amorphous InGaZnO_x (In/Ga/Zn molar ratio 10/1/1), O atom (neighbours Ga at 1.86 Å (which has 4 O), In at 2.03 Å (5 O), In at 2.10 Å (6 O)), defect-free quenched configuration #7, spectral broadening 1 eV, measured ZnO peak used as the energy calibration standard by r²SCAN with a full core hole (remark: not checked against measurements; a learned potential made the glass) → O K-edge absorption intensity at the top of peak 1 of 2 (as a cross section) 0.78 Mb, σ_peak (O K-edge, 2nd of 2 peaks) 1.12 Mb
amorphous In-Zn oxide (In:Zn = 5:1), O atom (neighbours Zn at 1.93 Å (which has 4 O), In at 2.05 Å (5 O), In at 2.13 Å (6 O)), defect-free, quenched sample 5, 1 eV broadening, energy scale calibrated to ZnO's measured peak by LAK with a full core hole on r²SCAN geometries (remark: not checked against measurements; a learned potential made the glass) → O K-edge absorption intensity at the top of peak 1 of 3 (as a cross section) 1.02 Mb, σ_peak (O K-edge, 2nd of 3 peaks) 0.66 Mb, O K-edge absorption cross section at the 3rd of 3 peaks 0.59 Mb
amorphous InGaZnO4 with a low mass density of 5.24 g cm⁻³, O atom (neighbours In at 1.97 Å (which has 4 O), Zn at 2.01 Å (4 O), In at 2.07 Å (5 O)), defect-free quenched configuration #7, spectral broadening 1 eV, measured ZnO peak used as the energy calibration standard by r²SCAN with half a core hole (remark: not checked against measurements; a learned potential made the glass) → O K-edge absorption intensity at the top of peak 1 of 3 (as a cross section) 0.76 Mb, σ_peak (O K-edge, 2nd of 3 peaks) 0.85 Mb, O K-edge absorption cross section at the 3rd of 3 peaks 0.52 Mb
amorphous GaZnO_x (Ga/Zn = 2/1), O atom (neighbours Ga at 1.83 Å (which has 4 O), Ga at 1.85 Å (4 O), Zn at 1.98 Å (4 O)), defect-free quenched configuration #6, spectral broadening 1 eV, measured ZnO peak used as the energy calibration standard by r²SCAN with a full core hole (remark: not checked against measurements; a learned potential made the glass) → O K-edge absorption intensity at the top of peak 1 of 3 (as a cross section) 1.15 Mb, σ_peak (O K-edge, 2nd of 3 peaks) 0.65 Mb, O K-edge absorption cross section at the 3rd of 3 peaks 0.48 Mb
amorphous InGaZnO_x (In/Ga/Zn molar ratio 2/3/1), O atom (of a hydroxyl; neighbours Ga at 1.87 Å (which has 4 O), Ga at 2.26 Å (5 O), In at 2.32 Å (6 O); H at 0.993 Å; 0.99 Å from the defect) at interstitial H (charge +1; as a hydroxyl; nearest metals Zn at 2.3 Å, Zn at 2.4 Å, Ga at 2.4 Å, Ga at 2.5 Å and In at 3.0 Å), 1 eV smearing, energy calibration from the experimental ZnO peak position by r²SCAN with a full core hole (remark: not checked against measurements; a learned potential made the glass) → O K-edge absorption intensity at the top of peak 1 of 2 (as a cross section) 0.85 Mb, σ_peak (O K-edge, 2nd of 2 peaks) 1.29 Mb
amorphous InZnO_x (In/Zn = 1/5), O atom (of a hydroxyl; neighbours Zn at 1.97 Å (which has 4 O), Zn at 2.01 Å (4 O), Zn at 2.02 Å (4 O); H at 1.032 Å; 1.03 Å from the defect) at interstitial H (charge +1; as a hydroxyl; nearest metals Zn at 2.3 Å, Zn at 2.3 Å, Zn at 2.6 Å, Zn at 2.6 Å and Zn at 2.7 Å), 1 eV smearing, energy calibration from the experimental ZnO peak position by r²SCAN with half a core hole (remark: not checked against measurements; a learned potential made the glass) → O K-edge absorption intensity at the top of peak 1 of 2 (as a cross section) 1.06 Mb, σ_peak (O K-edge, 2nd of 2 peaks) 1.67 Mb
amorphous In-Ga-Zn oxide (In:Ga:Zn = 1:3:2), O atom (of a hydroxyl; neighbours Ga at 1.83 Å (which has 4 O), Zn at 1.92 Å (4 O); H at 0.981 Å; 0.98 Å from the defect) at interstitial H (charge +1; as a hydroxyl; nearest metals Ga at 2.4 Å, Zn at 2.6 Å, Ga at 2.7 Å, Ga at 2.9 Å and Zn at 3.0 Å), 1 eV broadening, energy scale calibrated to ZnO's measured peak by r²SCAN with half a core hole (remark: not checked against measurements; a learned potential made the glass) → X-ray absorption cross section at the single peak of the oxygen K edge 1.35 Mb
amorphous In-Ga-Zn oxide (In:Ga:Zn = 2:1:3), O atom (neighbours Ga at 1.85 Å (which has 4 O), In at 2.19 Å (6 O), In at 2.24 Å (6 O), In at 2.39 Å (6 O)), defect-free, quenched sample 1, 1 eV broadening, energy scale calibrated to ZnO's measured peak by LAK with a full core hole on r²SCAN geometries (remark: not checked against measurements; a learned potential made the glass) → O K-edge absorption intensity at the top of peak 1 of 2 (as a cross section) 1.20 Mb, σ_peak (O K-edge, 2nd of 2 peaks) 0.84 Mb
amorphous GaZnO_x (Ga/Zn = 5/1), O atom (neighbours Ga at 1.82 Å (which has 4 O), Ga at 1.95 Å (4 O), Zn at 1.99 Å (4 O)), defect-free quenched configuration #6, spectral broadening 1 eV, measured ZnO peak used as the energy calibration standard by r²SCAN with half a core hole (remark: not checked against measurements; a learned potential made the glass) → O K-edge absorption intensity at the top of peak 1 of 4 (as a cross section) 1.10 Mb, σ_peak (O K-edge, 2nd of 4 peaks) 1.02 Mb, O K-edge absorption cross section at the 3rd of 4 peaks 0.82 Mb, cross section at the 4th of 4 maxima in the O K-edge XANES 0.53 Mb
amorphous GaZnO_x (Ga/Zn = 1/2), O atom (neighbours Ga at 1.85 Å (which has 4 O), Zn at 2.02 Å (4 O), Zn at 2.07 Å (4 O), Zn at 2.15 Å (5 O)), defect-free quenched configuration #3, spectral broadening 1 eV, measured ZnO peak used as the energy calibration standard by r²SCAN with half a core hole (remark: not checked against measurements; a learned potential made the glass) → O K-edge absorption intensity at the top of peak 1 of 2 (as a cross section) 1.43 Mb, σ_peak (O K-edge, 2nd of 2 peaks) 0.56 Mb
amorphous In-Zn oxide (In:Zn = 2:1), O atom (neighbours Zn at 2.09 Å (which has 5 O), In at 2.13 Å (5 O), In at 2.18 Å (6 O), In at 2.19 Å (6 O)), defect-free, quenched sample 3, rearranged to a lower form, 1 eV broadening, energy scale calibrated to ZnO's measured peak by LAK with a full core hole on r²SCAN geometries (remark: not checked against measurements; a learned potential made the glass) → O K-edge absorption intensity at the top of peak 1 of 3 (as a cross section) 0.84 Mb, σ_peak (O K-edge, 2nd of 3 peaks) 0.85 Mb, O K-edge absorption cross section at the 3rd of 3 peaks 0.68 Mb
amorphous InGaZnO_x (In/Ga/Zn molar ratio 1/4/1), O atom (neighbours Ga at 1.84 Å (which has 4 O), Ga at 1.87 Å (4 O), Zn at 2.00 Å (4 O), In at 2.34 Å (5 O)), defect-free quenched configuration #5, spectral broadening 1 eV, measured ZnO peak used as the energy calibration standard by LAK with a full core hole on r²SCAN geometries (remark: not checked against measurements; a learned potential made the glass) → O K-edge absorption intensity at the top of peak 1 of 3 (as a cross section) 1.03 Mb, σ_peak (O K-edge, 2nd of 3 peaks) 1.01 Mb, O K-edge absorption cross section at the 3rd of 3 peaks 0.83 Mb